DFT results

We ran DFT (LDA) on corundum-type indium oxide (R-3c, no. 167) and found that its structural energy difference relative to the Pbcn form is -11.30 meV per atom.
We ran rigid-ion Morse (force field) on rutile germanium dioxide and found that its structural energy difference relative to the Pbcn form is -42.78 meV per atom.
We ran WC on orthorhombic magnesium hydride (MgH2) (Pnma, no. 62) (remark: doubtful: it includes the strain energy of another functional's geometry) and found that its structural energy difference relative to the Pbcn form is 54.00 meV per atom.
We ran MACE-MPA-0+D3(BJ) (machine-learned potential) on monoclinic aluminum tantalate (AlTaO4) (C2/m, no. 12) and found that its structural energy difference relative to the Pbcn form is 22.25 meV per atom.
We ran DFT-PBE on titanium dioxide(B) (C2/m, no. 12) (remark: doubtful: it includes the strain energy of another functional's geometry) and found that its structural energy difference relative to the Pbcn form is -31.91 meV per atom.
We ran rigid-ion Morse (force field) on high-temperature clinoenstatite (magnesium metasilicate) and found that its structural energy difference relative to the Pbcn form is -3.67 meV per atom.
We ran DFT-PBE on trigonal ditungsten carbide (W2C) (P-31m, no. 162) (remark: doubtful: it includes the strain energy of another functional's geometry) and found that its structural energy difference relative to the Pbcn form is 14.10 meV per atom.